Computed values

HfSe2(0001) (P-3m1)/Sr2SnS4(010) (Ama2) stack
functional: r²SCAN+rVV10
interfacial work of separation: 0.264 J/m2
shortest nearest-neighbour distance across the interface: 3.21 angstrom
potential step due to the interface dipole: 0.289 eV

SrTiO3(100) (Pm-3m)/FeS2(100) (Pa-3) heterojunction
functional: r²SCAN+rVV10 with HSE06 band edges
VBM of SrTiO3 relative to FeS2: -0.0596 eV
CBM of SrTiO3 relative to FeS2: 1.04 eV

Ag3Sn(100) (Pmmn)/Cu2O(111) (Pn-3m) stack
functional: r²SCAN+rVV10
remark: this method failed a lab check: work of separation
interfacial work of separation: 1.52 J/m2

RuO2(110) (P42/mnm)/NbP(101) (I41md) stack
functional: r²SCAN+rVV10
interfacial work of separation: 2.83 J/m2
shortest nearest-neighbour distance across the interface: 1.67 angstrom
Φ(RuO2) − Φ(NbP): 0.982 eV